Relaxed structures from a DFT study of Zn at the coincidence interface of Mo(110) with Ta-terminated WC-type TaN(0001)

They can include metastable forms and reference structures, such as a clean host or a free molecule. Learned potentials proposed many of the starting structures, and made any amorphous part.

A periodic cell (Mo89N42Ta56Zn), relaxed in r2SCAN with the first 43 atoms held:
188
Lattice="0 7.7175 0 -13.6428 0 0 -0.8689 -1.413 24.5561" pbc="T T T"
Mo -1.758 2.197 0.004
N -2.921 0.584 20.647
N -0.978 2.755 20.648
N -3.889 3.339 20.65
N -1.952 5.534 20.647
N -7.773 -1.166 20.66
N -10.701 -0.664 20.681
N -13.643 -0.034 20.654
N -5.828 1.098 20.654
N -8.746 1.564 20.668
N -11.68 2.104 20.679
N -6.8 3.826 20.656
N -9.723 4.302 20.677
N -12.662 4.89 20.669
N -4.857 6.083 20.653
Ta -3.247 -0.994 22.13
Ta -6.16 -0.54 22.134
Ta -9.056 -0.163 22.14
Ta -11.999 0.39 22.127
Ta -1.297 1.133 22.113
Ta -4.219 1.757 22.135
Ta -7.124 2.152 22.134
Ta -10.029 2.562 22.143
Ta -12.984 3.204 22.12
Ta -2.275 3.939 22.121
Ta -5.192 4.478 22.135
Ta -8.088 4.849 22.136
Ta -11.01 5.319 22.138
Ta -13.963 6.031 22.116
Mo -5.319 0.777 24.472
Mo -13.533 0.854 24.507
Mo -8.064 0.914 24.455
Mo -10.793 0.975 24.521
Mo -3.522 3.332 24.538
Mo -14.448 3.413 24.513
Mo -6.231 3.389 24.458
Mo -11.696 3.512 24.545
Mo -8.98 3.528 24.464
Mo -4.416 5.9 24.501
Mo -12.614 6.034 24.532
Mo -7.147 6.01 24.453
Mo -1.721 5.962 24.546
Mo -9.89 6.125 24.488
Mo -8.104 1.011 2.146
Mo -5.386 0.982 2.14
Mo -6.292 3.566 2.135
Mo -7.196 6.15 2.14
Mo -13.565 0.986 2.219
Mo -10.836 1.015 2.186
Mo -2.66 0.967 2.18
Mo -3.573 3.541 2.17
Mo -0.828 3.548 2.204
Mo -11.75 3.581 2.205
Mo -9.008 3.587 2.163
Mo -12.657 6.143 2.216
Mo -4.48 6.119 2.151
Mo -1.744 6.113 2.192
Mo -9.921 6.162 2.172
Mo -12.654 2.284 4.413
Mo -9.92 2.288 4.407
Mo -7.202 2.283 4.392
Mo -4.485 2.272 4.39
Mo -1.755 2.276 4.409
Mo -5.393 4.848 4.388
Mo -2.666 4.844 4.403
Mo -13.572 4.855 4.418
Mo -10.828 4.86 4.41
Mo -8.111 4.861 4.392
Mo -11.74 7.429 4.412
Mo -9.013 7.433 4.399
Mo -6.301 7.424 4.383
Mo -3.575 7.415 4.399
Mo -0.839 7.426 4.41
Mo -13.577 1.001 6.644
Mo -10.834 1.006 6.646
Mo -8.11 0.997 6.65
Mo -5.393 0.987 6.635
Mo -2.665 0.991 6.621
Mo -11.742 3.573 6.641
Mo -9.017 3.575 6.649
Mo -6.303 3.566 6.641
Mo -3.578 3.561 6.625
Mo -0.84 3.564 6.632
Mo -12.652 6.142 6.636
Mo -4.486 6.134 6.631
Mo -1.757 6.14 6.627
Mo -9.926 6.152 6.649
Mo -7.191 6.134 6.66
Mo -0.839 -0.285 8.816
Mo -4.503 2.226 8.828
Mo -12.663 2.308 8.85
Mo -2.648 4.847 8.836
Mo -13.574 4.873 8.831
Mo -11.746 -0.26 8.868
Mo -9.015 -0.277 8.896
Mo -6.3 -0.314 8.886
Mo -3.563 -0.318 8.855
Mo -9.921 2.305 8.888
Mo -7.205 2.271 8.891
Mo -1.784 2.292 8.868
Mo -5.361 4.804 8.899
Mo -10.828 4.877 8.878
Mo -8.11 4.865 8.892
Mo -2.66 0.899 11.044
Mo -12.652 6.209 11.042
Mo -5.338 0.915 11.101
Mo -13.571 1.002 11.067
Mo -8.101 1.006 11.13
Mo -10.839 1.118 11.092
Zn -3.612 3.444 11.098
Mo -6.31 3.501 11.1
Mo -0.821 3.548 11.095
Mo -9.012 3.633 11.13
Mo -11.744 3.677 11.059
Mo -4.483 6.035 11.068
Mo -7.176 6.12 11.126
Mo -1.774 6.088 11.069
Mo -9.929 6.24 11.118
Ta -10.022 2.588 13.45
Ta -2.269 3.901 13.446
Ta -5.195 4.495 13.438
Ta -11.002 5.318 13.447
Ta -6.168 -0.5 13.459
Ta -9.053 -0.124 13.454
Ta -11.983 0.362 13.453
Ta -1.289 1.088 13.472
Ta -4.217 1.752 13.462
Ta -7.123 2.196 13.453
Ta -12.969 3.157 13.467
Ta -8.09 4.891 13.461
Ta -13.962 5.972 13.471
Ta -3.251 6.713 13.464
N -10.695 -0.662 14.914
N -13.633 -0.061 14.923
N -2.923 0.576 14.944
N -5.827 1.113 14.936
N -8.742 1.58 14.929
N -11.673 2.094 14.91
N -0.976 2.738 14.925
N -3.897 3.341 14.94
N -6.799 3.843 14.934
N -9.716 4.314 14.921
N -12.653 4.868 14.913
N -1.952 5.516 14.93
N -4.86 6.088 14.932
N -7.77 6.569 14.938
Ta -12.006 0.476 16.346
Ta -10.056 2.68 16.349
Ta -12.98 3.246 16.348
Ta -2.266 3.848 16.345
Ta -5.187 4.406 16.348
Ta -11.031 5.433 16.346
Ta -13.956 6.019 16.348
Ta -6.16 -0.567 16.353
Ta -9.082 -0.065 16.351
Ta -1.29 1.077 16.351
Ta -4.213 1.656 16.353
Ta -7.133 2.174 16.352
Ta -8.107 4.912 16.353
Ta -3.24 6.612 16.352
N -10.706 -0.624 17.795
N -13.631 -0.042 17.791
N -2.913 0.547 17.792
N -5.833 1.085 17.795
N -8.756 1.593 17.797
N -11.681 2.137 17.794
N -0.965 2.732 17.79
N -3.887 3.306 17.792
N -6.806 3.827 17.796
N -9.731 4.34 17.797
N -12.656 4.905 17.792
N -1.939 5.499 17.79
N -4.86 6.056 17.794
N -7.781 6.567 17.797
Ta -3.241 -1.101 19.235
Ta -6.161 -0.572 19.239
Ta -9.084 -0.071 19.243
Ta -12.008 0.482 19.24
Ta -1.291 1.085 19.232
Ta -4.214 1.655 19.237
Ta -7.134 2.167 19.24
Ta -10.058 2.678 19.244
Ta -12.982 3.254 19.237
Ta -2.266 3.854 19.232
Ta -5.188 4.403 19.237
Ta -8.109 4.905 19.241
Ta -11.033 5.434 19.243
Ta -13.958 6.028 19.235

A periodic cell (Mo89N42Ta56Zn), relaxed in r2SCAN with the first 43 atoms held:
188
Lattice="0 7.7175 0 -13.6428 0 0 -0.8689 -1.413 24.5561" pbc="T T T"
Mo -1.758 2.197 0.004
N -2.921 0.584 20.647
N -0.978 2.755 20.648
N -3.889 3.339 20.65
N -1.952 5.534 20.647
N -7.773 -1.166 20.66
N -10.701 -0.664 20.681
N -13.643 -0.034 20.654
N -5.828 1.098 20.654
N -8.746 1.564 20.668
N -11.68 2.104 20.679
N -6.8 3.826 20.656
N -9.723 4.302 20.677
N -12.662 4.89 20.669
N -4.857 6.083 20.653
Ta -3.247 -0.994 22.13
Ta -6.16 -0.54 22.134
Ta -9.056 -0.163 22.14
Ta -11.999 0.39 22.127
Ta -1.297 1.133 22.113
Ta -4.219 1.757 22.135
Ta -7.124 2.152 22.134
Ta -10.029 2.562 22.143
Ta -12.984 3.204 22.12
Ta -2.275 3.939 22.121
Ta -5.192 4.478 22.135
Ta -8.088 4.849 22.136
Ta -11.01 5.319 22.138
Ta -13.963 6.031 22.116
Mo -5.319 0.777 24.472
Mo -13.533 0.854 24.507
Mo -8.064 0.914 24.455
Mo -10.793 0.975 24.521
Mo -3.522 3.332 24.538
Mo -14.448 3.413 24.513
Mo -6.231 3.389 24.458
Mo -11.696 3.512 24.545
Mo -8.98 3.528 24.464
Mo -4.416 5.9 24.501
Mo -12.614 6.034 24.532
Mo -7.147 6.01 24.453
Mo -1.721 5.962 24.546
Mo -9.89 6.125 24.488
Mo -5.385 0.972 2.14
Mo -6.288 3.556 2.138
Mo -7.196 6.14 2.137
Mo -13.562 0.975 2.217
Mo -10.835 1.003 2.187
Mo -8.099 1.001 2.15
Mo -2.659 0.955 2.183
Mo -3.57 3.53 2.167
Mo -0.828 3.536 2.206
Mo -11.746 3.569 2.2
Mo -9.007 3.577 2.161
Mo -12.658 6.131 2.218
Mo -4.479 6.109 2.155
Mo -1.742 6.103 2.19
Mo -9.918 6.15 2.172
Mo -12.651 2.262 4.416
Mo -9.916 2.27 4.405
Mo -7.201 2.265 4.388
Mo -4.48 2.251 4.391
Mo -1.751 2.255 4.411
Mo -13.563 4.834 4.41
Mo -10.825 4.839 4.41
Mo -8.102 4.839 4.393
Mo -5.39 4.827 4.384
Mo -2.661 4.823 4.407
Mo -11.734 7.409 4.411
Mo -9.009 7.414 4.401
Mo -6.292 7.404 4.391
Mo -3.571 7.394 4.397
Mo -0.838 7.404 4.414
Mo -13.561 0.961 6.633
Mo -10.826 0.973 6.645
Mo -8.103 0.969 6.648
Mo -5.389 0.96 6.639
Mo -2.662 0.958 6.627
Mo -11.734 3.541 6.639
Mo -9.01 3.546 6.649
Mo -3.571 3.53 6.631
Mo -0.836 3.535 6.628
Mo -12.657 6.117 6.645
Mo -9.918 6.12 6.647
Mo -4.478 6.099 6.632
Mo -1.746 6.105 6.623
Mo -6.279 3.527 6.659
Mo -7.196 6.107 6.651
Mo -3.585 -0.39 8.825
Mo -1.729 2.235 8.834
Mo -12.653 2.269 8.842
Mo -13.563 4.826 8.819
Mo -2.64 4.784 8.85
Mo -6.29 -0.35 8.884
Mo -11.738 -0.302 8.858
Mo -9.004 -0.31 8.894
Mo -0.867 -0.314 8.863
Mo -7.194 2.244 8.892
Mo -4.442 2.184 8.893
Mo -9.909 2.264 8.886
Mo -10.821 4.846 8.874
Mo -8.098 4.823 8.899
Mo -5.38 4.783 8.883
Mo -11.731 3.62 11.047
Mo -12.642 6.13 11.047
Zn -2.684 0.813 11.099
Mo -13.537 0.935 11.085
Mo -5.387 0.855 11.087
Mo -8.086 0.984 11.134
Mo -10.829 1.073 11.079
Mo -3.562 3.403 11.058
Mo -6.252 3.469 11.12
Mo -0.847 3.475 11.088
Mo -9.006 3.598 11.128
Mo -4.426 5.995 11.083
Mo -1.733 5.995 11.054
Mo -7.176 6.072 11.129
Mo -9.92 6.21 11.111
Ta -1.308 1.142 13.446
Ta -4.235 1.774 13.435
Ta -10.036 2.587 13.447
Ta -11.012 5.328 13.447
Ta -6.166 -0.512 13.453
Ta -9.059 -0.127 13.453
Ta -11.995 0.386 13.459
Ta -7.132 2.185 13.462
Ta -12.989 3.187 13.471
Ta -2.284 3.961 13.475
Ta -5.207 4.506 13.459
Ta -8.094 4.885 13.456
Ta -13.968 6.033 13.464
Ta -3.256 6.729 13.464
N -10.704 -0.653 14.912
N -13.65 -0.024 14.918
N -2.934 0.595 14.941
N -5.834 1.117 14.934
N -8.749 1.582 14.927
N -11.683 2.11 14.911
N -0.983 2.762 14.93
N -3.897 3.351 14.933
N -6.805 3.844 14.939
N -9.727 4.318 14.919
N -12.663 4.892 14.913
N -1.956 5.545 14.946
N -4.864 6.1 14.938
N -7.776 6.57 14.933
Ta -9.088 -0.06 16.35
Ta -12.012 0.49 16.346
Ta -1.297 1.094 16.343
Ta -4.219 1.665 16.347
Ta -10.062 2.688 16.348
Ta -12.986 3.262 16.348
Ta -11.038 5.443 16.345
Ta -13.962 6.038 16.348
Ta -6.166 -0.561 16.352
Ta -7.139 2.178 16.353
Ta -2.271 3.862 16.354
Ta -5.193 4.413 16.353
Ta -8.114 4.916 16.352
Ta -3.245 6.628 16.353
N -10.71 -0.617 17.794
N -13.637 -0.03 17.79
N -2.917 0.557 17.791
N -5.836 1.089 17.795
N -8.76 1.597 17.797
N -11.685 2.146 17.793
N -0.967 2.74 17.79
N -3.891 3.312 17.793
N -6.811 3.83 17.797
N -9.736 4.345 17.796
N -12.66 4.914 17.792
N -1.942 5.511 17.792
N -4.863 6.063 17.795
N -7.786 6.571 17.797
Ta -3.242 -1.097 19.235
Ta -6.163 -0.57 19.239
Ta -9.086 -0.068 19.243
Ta -12.01 0.486 19.239
Ta -1.293 1.09 19.231
Ta -4.216 1.658 19.236
Ta -7.136 2.169 19.24
Ta -10.06 2.681 19.244
Ta -12.985 3.259 19.237
Ta -2.268 3.858 19.234
Ta -5.189 4.406 19.238
Ta -8.111 4.907 19.241
Ta -11.036 5.438 19.243
Ta -13.96 6.034 19.234

A periodic cell (Mo89N42Ta56Zn), relaxed in r2SCAN with the first 43 atoms held:
188
Lattice="0 7.7175 0 -13.6428 0 0 -0.8689 -1.413 24.5561" pbc="T T T"
Mo -1.758 2.197 0.004
N -2.921 0.584 20.647
N -0.978 2.755 20.648
N -3.889 3.339 20.65
N -1.952 5.534 20.647
N -7.773 -1.166 20.66
N -10.701 -0.664 20.681
N -13.643 -0.034 20.654
N -5.828 1.098 20.654
N -8.746 1.564 20.668
N -11.68 2.104 20.679
N -6.8 3.826 20.656
N -9.723 4.302 20.677
N -12.662 4.89 20.669
N -4.857 6.083 20.653
Ta -3.247 -0.994 22.13
Ta -6.16 -0.54 22.134
Ta -9.056 -0.163 22.14
Ta -11.999 0.39 22.127
Ta -1.297 1.133 22.113
Ta -4.219 1.757 22.135
Ta -7.124 2.152 22.134
Ta -10.029 2.562 22.143
Ta -12.984 3.204 22.12
Ta -2.275 3.939 22.121
Ta -5.192 4.478 22.135
Ta -8.088 4.849 22.136
Ta -11.01 5.319 22.138
Ta -13.963 6.031 22.116
Mo -5.319 0.777 24.472
Mo -13.533 0.854 24.507
Mo -8.064 0.914 24.455
Mo -10.793 0.975 24.521
Mo -3.522 3.332 24.538
Mo -14.448 3.413 24.513
Mo -6.231 3.389 24.458
Mo -11.696 3.512 24.545
Mo -8.98 3.528 24.464
Mo -4.416 5.9 24.501
Mo -12.614 6.034 24.532
Mo -7.147 6.01 24.453
Mo -1.721 5.962 24.546
Mo -9.89 6.125 24.488
Mo -8.108 1.036 2.148
Mo -5.391 1.009 2.137
Mo -6.296 3.592 2.136
Mo -7.202 6.175 2.136
Mo -13.566 1.016 2.218
Mo -10.841 1.043 2.189
Mo -2.661 0.992 2.182
Mo -11.752 3.61 2.205
Mo -9.015 3.614 2.165
Mo -3.574 3.567 2.168
Mo -0.83 3.574 2.206
Mo -4.483 6.146 2.153
Mo -1.743 6.139 2.189
Mo -12.66 6.172 2.221
Mo -9.925 6.188 2.172
Mo -3.583 -0.253 4.389
Mo -11.742 -0.235 4.415
Mo -9.025 -0.231 4.401
Mo -6.308 -0.243 4.385
Mo -0.847 -0.239 4.417
Mo -12.658 2.335 4.417
Mo -9.928 2.341 4.408
Mo -7.214 2.333 4.388
Mo -4.49 2.32 4.387
Mo -1.758 2.329 4.412
Mo -13.575 4.908 4.417
Mo -10.836 4.911 4.419
Mo -8.12 4.911 4.394
Mo -5.402 4.898 4.381
Mo -2.671 4.896 4.402
Mo -13.574 1.075 6.639
Mo -8.127 1.071 6.648
Mo -5.406 1.066 6.629
Mo -2.673 1.071 6.623
Mo -6.311 3.637 6.636
Mo -3.587 3.648 6.622
Mo -0.842 3.648 6.628
Mo -11.752 3.653 6.648
Mo -12.663 6.227 6.639
Mo -7.218 6.213 6.644
Mo -4.487 6.208 6.633
Mo -1.76 6.22 6.626
Mo -10.859 1.088 6.668
Mo -9.031 3.649 6.654
Mo -9.94 6.226 6.661
Mo -3.585 -0.211 8.823
Mo -0.86 -0.165 8.835
Mo -4.496 2.347 8.844
Mo -1.776 2.384 8.819
Mo -5.407 4.929 8.85
Mo -13.567 5.017 8.829
Mo -11.761 -0.151 8.894
Mo -9.034 -0.183 8.907
Mo -6.32 -0.219 8.867
Mo -12.703 2.448 8.9
Mo -9.94 2.395 8.899
Mo -7.222 2.366 8.888
Mo -8.127 4.943 8.9
Mo -2.637 4.928 8.855
Mo -10.844 4.988 8.888
Mo -3.628 3.646 11.037
Mo -4.502 6.174 11.029
Mo -5.4 0.992 11.06
Mo -8.118 1.078 11.134
Mo -2.673 1.134 11.078
Mo -13.6 1.228 11.066
Mo -10.881 1.213 11.121
Mo -6.295 3.572 11.104
Mo -9.036 3.697 11.135
Mo -11.75 3.816 11.081
Zn -0.838 3.805 11.081
Mo -7.205 6.173 11.122
Mo -9.95 6.328 11.137
Mo -1.797 6.332 11.078
Mo -12.704 6.371 11.071
Ta -12.941 3.066 13.423
Ta -2.253 3.775 13.443
Ta -10.981 5.294 13.448
Ta -6.146 -0.496 13.457
Ta -9.046 -0.116 13.459
Ta -11.955 0.3 13.452
Ta -1.274 0.947 13.489
Ta -4.206 1.702 13.464
Ta -7.117 2.213 13.459
Ta -10.013 2.577 13.455
Ta -5.178 4.484 13.459
Ta -8.084 4.909 13.458
Ta -13.933 5.86 13.461
Ta -3.221 6.609 13.474
N -10.676 -0.684 14.924
N -13.609 -0.136 14.912
N -2.915 0.522 14.943
N -5.818 1.094 14.943
N -8.731 1.573 14.938
N -11.658 2.062 14.906
N -0.952 2.643 14.92
N -3.876 3.302 14.935
N -6.787 3.832 14.938
N -9.703 4.299 14.931
N -12.627 4.813 14.905
N -1.937 5.452 14.922
N -4.854 6.06 14.942
N -7.757 6.563 14.94
Ta -11.994 0.446 16.344
Ta -12.971 3.207 16.336
Ta -2.25 3.806 16.341
Ta -11.019 5.408 16.347
Ta -13.944 5.973 16.344
Ta -6.151 -0.585 16.355
Ta -9.07 -0.079 16.355
Ta -1.278 1.032 16.351
Ta -4.204 1.627 16.355
Ta -7.123 2.16 16.355
Ta -10.046 2.662 16.351
Ta -5.176 4.383 16.354
Ta -8.097 4.899 16.354
Ta -3.229 6.577 16.353
N -10.698 -0.641 17.796
N -13.621 -0.069 17.788
N -2.906 0.523 17.793
N -5.827 1.071 17.798
N -8.749 1.581 17.8
N -11.674 2.118 17.791
N -0.955 2.704 17.786
N -3.878 3.285 17.792
N -6.8 3.815 17.799
N -9.724 4.326 17.799
N -12.648 4.879 17.787
N -1.93 5.471 17.788
N -4.853 6.039 17.796
N -7.774 6.556 17.8
Ta -6.157 -0.58 19.24
Ta -9.08 -0.078 19.244
Ta -12.004 0.471 19.239
Ta -1.286 1.071 19.232
Ta -4.21 1.644 19.237
Ta -7.131 2.16 19.241
Ta -10.055 2.67 19.245
Ta -12.978 3.242 19.235
Ta -2.262 3.841 19.231
Ta -5.183 4.394 19.239
Ta -8.105 4.898 19.242
Ta -11.03 5.425 19.243
Ta -13.954 6.015 19.233
Ta -3.236 6.604 19.235

A periodic cell (Mo89N42Ta56Zn), relaxed in r2SCAN with the first 43 atoms held:
188
Lattice="0 7.7175 0 -13.6428 0 0 -0.8689 -1.413 24.5561" pbc="T T T"
Mo -1.758 2.197 0.004
N -2.921 0.584 20.647
N -0.978 2.755 20.648
N -3.889 3.339 20.65
N -1.952 5.534 20.647
N -7.773 -1.166 20.66
N -10.701 -0.664 20.681
N -13.643 -0.034 20.654
N -5.828 1.098 20.654
N -8.746 1.564 20.668
N -11.68 2.104 20.679
N -6.8 3.826 20.656
N -9.723 4.302 20.677
N -12.662 4.89 20.669
N -4.857 6.083 20.653
Ta -3.247 -0.994 22.13
Ta -6.16 -0.54 22.134
Ta -9.056 -0.163 22.14
Ta -11.999 0.39 22.127
Ta -1.297 1.133 22.113
Ta -4.219 1.757 22.135
Ta -7.124 2.152 22.134
Ta -10.029 2.562 22.143
Ta -12.984 3.204 22.12
Ta -2.275 3.939 22.121
Ta -5.192 4.478 22.135
Ta -8.088 4.849 22.136
Ta -11.01 5.319 22.138
Ta -13.963 6.031 22.116
Mo -5.319 0.777 24.472
Mo -13.533 0.854 24.507
Mo -8.064 0.914 24.455
Mo -10.793 0.975 24.521
Mo -3.522 3.332 24.538
Mo -14.448 3.413 24.513
Mo -6.231 3.389 24.458
Mo -11.696 3.512 24.545
Mo -8.98 3.528 24.464
Mo -4.416 5.9 24.501
Mo -12.614 6.034 24.532
Mo -7.147 6.01 24.453
Mo -1.721 5.962 24.546
Mo -9.89 6.125 24.488
Mo -8.098 1.006 2.146
Mo -5.384 0.977 2.139
Mo -6.29 3.561 2.136
Mo -7.192 6.145 2.134
Mo -13.56 0.978 2.218
Mo -10.832 1.009 2.185
Mo -2.658 0.96 2.18
Mo -3.571 3.535 2.169
Mo -0.828 3.54 2.202
Mo -11.748 3.575 2.2
Mo -9.007 3.582 2.16
Mo -12.657 6.135 2.212
Mo -4.48 6.115 2.152
Mo -1.74 6.104 2.19
Mo -9.917 6.156 2.174
Mo -12.649 2.271 4.407
Mo -9.915 2.276 4.396
Mo -7.199 2.27 4.384
Mo -4.482 2.259 4.387
Mo -1.748 2.264 4.407
Mo -13.555 4.838 4.418
Mo -10.824 4.849 4.405
Mo -8.103 4.848 4.391
Mo -5.389 4.836 4.387
Mo -2.663 4.832 4.397
Mo -11.734 7.414 4.409
Mo -9.007 7.42 4.396
Mo -6.305 7.418 4.393
Mo -3.57 7.4 4.39
Mo -0.837 7.412 4.411
Mo -13.556 0.969 6.622
Mo -10.831 0.97 6.612
Mo -5.387 0.961 6.63
Mo -2.662 0.974 6.624
Mo -6.296 3.548 6.639
Mo -3.573 3.537 6.626
Mo -8.999 3.567 6.613
Mo -0.834 3.551 6.618
Mo -12.645 6.123 6.626
Mo -9.916 6.129 6.636
Mo -7.197 6.119 6.642
Mo -4.482 6.114 6.631
Mo -1.748 6.114 6.625
Mo -8.126 0.994 6.673
Mo -11.713 3.539 6.655
Mo -3.561 -0.341 8.845
Mo -0.826 -0.327 8.817
Mo -1.731 2.24 8.823
Mo -12.679 2.279 8.838
Mo -13.557 4.846 8.824
Mo -2.647 4.801 8.836
Mo -11.714 -0.264 8.854
Mo -8.995 -0.325 8.889
Mo -6.302 -0.348 8.891
Mo -7.16 2.244 8.893
Mo -4.484 2.224 8.854
Zn -9.904 2.285 8.869
Mo -8.128 4.795 8.896
Mo -5.386 4.812 8.867
Mo -10.832 4.877 8.857
Mo -2.662 0.903 11.023
Mo -3.569 3.442 11.03
Mo -11.69 3.591 11
Mo -5.356 0.859 11.109
Mo -13.55 0.952 11.074
Mo -10.838 1.033 11.093
Mo -8.12 1.008 11.109
Mo -6.267 3.468 11.12
Mo -0.831 3.516 11.087
Mo -9.022 3.617 11.144
Mo -4.461 6.001 11.067
Mo -12.642 6.134 11.061
Mo -7.18 6.081 11.134
Mo -1.747 6.073 11.058
Mo -9.926 6.21 11.11
Ta -10.031 2.592 13.448
Ta -11.015 5.326 13.445
Ta -6.175 -0.499 13.455
Ta -9.063 -0.13 13.452
Ta -11.999 0.397 13.47
Ta -1.303 1.12 13.473
Ta -4.228 1.777 13.456
Ta -7.135 2.189 13.46
Ta -12.981 3.196 13.453
Ta -2.283 3.93 13.471
Ta -5.201 4.506 13.455
Ta -8.094 4.886 13.46
Ta -13.973 6.022 13.476
Ta -3.258 6.726 13.462
N -10.701 -0.652 14.91
N -13.648 -0.037 14.933
N -2.928 0.59 14.942
N -5.833 1.116 14.938
N -8.751 1.583 14.926
N -11.681 2.109 14.91
N -0.977 2.755 14.936
N -3.895 3.349 14.942
N -6.804 3.843 14.939
N -9.725 4.319 14.918
N -12.663 4.891 14.914
N -1.958 5.535 14.942
N -4.864 6.096 14.939
N -7.778 6.574 14.936
Ta -9.087 -0.06 16.35
Ta -12.011 0.487 16.35
Ta -10.062 2.687 16.348
Ta -12.985 3.259 16.347
Ta -11.036 5.442 16.346
Ta -6.165 -0.562 16.353
Ta -1.294 1.09 16.353
Ta -4.218 1.663 16.353
Ta -7.138 2.178 16.353
Ta -2.269 3.859 16.354
Ta -5.192 4.412 16.353
Ta -8.112 4.917 16.352
Ta -13.962 6.032 16.352
Ta -3.245 6.623 16.354
N -10.709 -0.618 17.796
N -13.634 -0.034 17.794
N -2.917 0.554 17.795
N -5.837 1.088 17.796
N -8.76 1.597 17.797
N -11.684 2.145 17.794
N -0.965 2.738 17.794
N -3.891 3.311 17.795
N -6.81 3.83 17.797
N -9.735 4.345 17.796
N -12.659 4.911 17.793
N -1.942 5.507 17.795
N -4.864 6.061 17.796
N -7.785 6.571 17.797
Ta -3.242 -1.098 19.236
Ta -6.163 -0.57 19.239
Ta -9.085 -0.068 19.243
Ta -12.009 0.485 19.241
Ta -1.293 1.088 19.234
Ta -4.216 1.657 19.238
Ta -7.136 2.169 19.24
Ta -10.06 2.68 19.244
Ta -12.984 3.258 19.238
Ta -2.268 3.857 19.235
Ta -5.189 4.405 19.239
Ta -8.111 4.907 19.241
Ta -11.035 5.437 19.243
Ta -13.96 6.032 19.236
